With r2SCAN+rVV10, we obtain for amorphous Zn22Ti5Te73 oxide (remark: a learned potential made the glass) a material density of 5.469 g cm⁻³, an elastic modulus (E) of 46.8 GPa, an average cation coordination of 4.25, a mean nearest-neighbour bond distance of 1.972 Å and a per-atom formation energy of -1.30 eV atom⁻¹.
With r2SCAN+rVV10, we obtain for glassy ZnO–MgO–SiO2 (56 mol% ZnO, 26 mol% MgO, 18 mol% SiO2) (remark: a learned potential made the glass) a material density of 4.299 g cm⁻³, an elastic modulus (E) of 92.6 GPa, an average cation coordination of 4.30, a mean nearest-neighbour bond distance of 1.939 Å and a per-atom formation energy of -2.23 eV atom⁻¹.